Simulation summary

Within rev-vdW-DF2//r²SCAN+rVV10, tris(dimethylamino)silane adsorbed on a full inhibitor layer of aniline (bound by aniline → C6H6N* + ½ H2; 2.7 per nm²), less one molecule per cell, on clean W(110) surface (1.48 nm² cell) (remark: not checked against measurements) is found to have a molecular adsorption energy (negative if bound) of -0.93 eV.
HfI4 adsorbed on a full inhibitor layer of butylphosphonic acid (bound by BuPO3H2 → PC4H10O3* + ½ H2; 5.4 per nm²), less one molecule per cell, on clean Cu(111) surface (1.48 nm² cell) was studied in rev-vdW-DF2//r²SCAN+rVV10 (remark: not checked against measurements; the reference layer relaxed to a lower form), where its molecular adsorption energy (negative if bound) equals -0.35 eV.
Tetrakis(dimethylamido)hafnium adsorbed on a full inhibitor layer of phenylphosphonic acid (bound by PhPO3H2 + OH* → PC6H5O3* + H* + H2O; 3.3 per nm²), less one molecule per cell, on amorphous HfO2 with 6.7 OH per 100 Å² of surface (1.19 nm² cell) was studied in rev-vdW-DF2//r²SCAN+rVV10 (remark: not checked against measurements; one patch of a glass that a learned potential made), where its molecular adsorption energy (negative if bound) equals -0.85 eV.
Within rev-vdW-DF2//r²SCAN+rVV10, MoCl5 adsorbed on a full inhibitor layer of (dimethylamino)dimethyl(3,3,3-trifluoropropyl)silane (bound by SiMe2(C2H4CF3)(NMe2) + H* → SiC5H10F3* + C2H7N; 2.1 per nm²) on amorphous SiO2 with 4.1 OH per 100 Å² of surface (1.45 nm² cell) (remark: not checked against measurements; one patch of a glass that a learned potential made; the slab has a lower form) is found to have a molecular adsorption energy (negative if bound) of -0.50 eV.